First-principles data

Nb2Co2AlSb(201) (P-4m2), ISPIN = 1 by r2SCAN meta-GGA (remark: may be polar) -> γ_surf 2.27 J m-2
NiAsSe(110) (Pmn2_1), ISPIN = 1 by r2SCAN+rVV10 -> γ_surf 0.71 J m-2
Mn2Fe7Si3(-111) (P-1) by r2SCAN meta-GGA -> γ_surf 1.88 J m-2
Ga5Al3GeO14(001) (Cm) by r2SCAN meta-GGA -> γ_surf 1.27 J m-2
Ge3Te2O12(21-31) (P-6) by r2SCAN meta-GGA (remark: may be polar) -> γ_surf 0.79 J m-2
Ca4Al6O12(O2) (Fmm2), (113)-oriented surface by r2SCAN meta-GGA (remark: may be polar) -> γ_surf 1.56 J m-2
Ca4Rh3H12 (Im-3m), (110) surface by r2SCAN meta-GGA -> γ_surf 0.89 J m-2
neodymium pyrogermanate (Nd2Ge2O7) (Fd-3m), (331)-oriented surface by r2SCAN meta-GGA (remark: may be polar) -> γ_surf 1.22 J m-2